First-principles data

* MnFe$_2$ (No. 139): DFT (r2SCAN) mean Bader basin volume (Mn) 11.9 Å³, mean Bader basin volume (Fe) 12.4 Å³
* C9H12N2O6 (P1): r2SCAN+rVV10 mean Bader basin volume (C) 6.6 Å³, mean Bader basin volume (H) 4.5 Å³, mean Bader basin volume (O) 15.8 Å³, mean Bader basin volume (N) 13.4 Å³
* CaZn$_5$ (No. 62): DFT (r2SCAN) mean Bader basin volume (Ca) 15.3 Å³, mean Bader basin volume (Zn) 18.2 Å³
* KPbCeBr$_6$ (No. 163): r2SCAN+U mean Bader basin volume (K) 23.5 Å³, mean Bader basin volume (Pb) 25.6 Å³, mean Bader basin volume (Ce) 21.2 Å³, mean Bader basin volume (Br) 45.3 Å³